Computed values

* triclinic Hg$_{3}$Ga$_{4}$Se$_{9}$ in No. 1: an optimally tuned hybrid with spin-orbit coupling calculated bandgap energy 1.83 eV
* monoclinic SrHfSiO$_{5}$ in No. 15: HSE06 calculated bandgap energy 6.47 eV
* monoclinic LaBiMn$_{2}$O$_{6}$ in No. 9: r²SCAN+U calculated bandgap energy 0.00 eV
* AlCmO3 in R-3c: HSE06 calculated bandgap energy 6.07 eV
* cubic Li$_{4}$SnO$_{4}$ in No. 215: r²SCANh calculated bandgap energy 4.39 eV
* orthorhombic LiPb$_{2}$NbO$_{5}$ in No. 25: vdW-DF-cx calculated bandgap energy 2.36 eV
* orthorhombic K$_{2}$NaAlAs$_{2}$ in No. 72: HSEsol calculated bandgap energy 1.87 eV
* Sr2AgFeO6 in I4/m: r²SCAN+U calculated bandgap energy 0.00 eV
* YPdO2 in R-3m: PBEsol calculated bandgap energy 0.00 eV
* triclinic Li$_{8}$O(BO$_{3}$)$_{2}$ in No. 2: r2SCAN calculated bandgap energy 5.33 eV
* WO3 in P4/nmm: r²SCAN+rVV10 calculated bandgap energy 0.93 eV [measured: WO3 (P21/c): band gap = 2.7 eV (n-type)]
* hexagonal KHgBi in No. 187: r²SCAN+rVV10 calculated bandgap energy 0.00 eV
* K10Pt5Cl24 in P4/mmm: HSEsol calculated bandgap energy 1.71 eV
* trigonal HfAs$_{2}$O$_{6}$F$_{2}$ in No. 147: an optimally tuned hybrid with spin-orbit coupling calculated bandgap energy 8.30 eV
* hexagonal BaMg$_{2}$F$_{6}$ in No. 193: HSE06 calculated bandgap energy 9.06 eV
* rhombohedral K$_{2}$As in No. 166: DD-RSH-CAM with spin-orbit coupling calculated bandgap energy 0.76 eV
* ZnInGaS4 in R3m: HSE06 calculated bandgap energy 0.89 eV
* CuZn2AlSe4 in I-42m: HSE06 calculated bandgap energy 2.25 eV
* monoclinic Mn$_{2}$Sb$_{2}$O$_{5}$ in No. 5: r²SCAN+U calculated bandgap energy 2.94 eV
* FeO in P-1: r²SCAN+U calculated bandgap energy 1.76 eV
* HgSe in I41/acd: r²SCAN+rVV10 calculated bandgap energy 1.10 eV [measured: HgSe (F-43m): band gap = 0.0 eV (zero-gap material)]
* orthorhombic cesium octahydridotriborate (CsB$_{3}$H$_{8}$) in No. 63: r2SCAN calculated bandgap energy 6.38 eV
* tetragonal BaSrZrTiO$_{6}$ in No. 129: HSE06 calculated bandgap energy 3.95 eV
* trigonal Ba$_{2}$Be$_{2}$O(BO$_{3}$)$_{2}$ in No. 149: HSE06 calculated bandgap energy 5.52 eV